First-principles data

## nitrogen dangling bond with three Ga neighbours plus an added F atom, near the interface of Si₃N₄ grown on the polar faces of Al₀.₂₅Ga₀.₇₅N, 1.0 Å deep in Al₀.₂₅Ga₀.₇₅N, interface 2, N-face (0001̄) Al₀.₂₅Ga₀.₇₅N/Si₃N₄
HISS results
remark: one site in one model; the site was built around H, so may be tight; a lower structure may be missing; a nearby site is lower; a lower state of another sort isn't counted; not checked against measurements
Eb(F) at constant q = 0 (vs. free F atom, Eb > 0 means bound): 1.97 eV
energy released on binding a free F atom when EF lies at the top of the Al₀.₂₅Ga₀.₇₅N valence band: 1.97 eV

## O vacancy with added F near the amorphous La₂O₃/amorphous SiO₂ interface, 3.1 Å deep in a-La₂O₃, measured from interface 1
HSE results
remark: one site in one model; not checked against measurements
Eb(F) at constant q = +1 (vs. free F atom, Eb > 0 means bound): 6.98 eV
Eb(F) at constant q = 0 (vs. free F atom, Eb > 0 means bound): 6.98 eV